DFT results

[r2SCAN] FeCo3Ni4 (Amm2): largest atom-resolved magnetic moment = 3.02 μB, μ_0M_s = 1.52 T, abs((N_↑ − N_↓)/(N_↑ + N_↓)) at EF = 32 %, energy gain of the FM state over the most stable alternative spin configuration = 104 meV per magnetic atom
[HSE06] ordered W0.5Mo0.5O2 (P21, monoclinic): largest atom-resolved magnetic moment = 0.21 μB, μ_0M_s = 0.00 T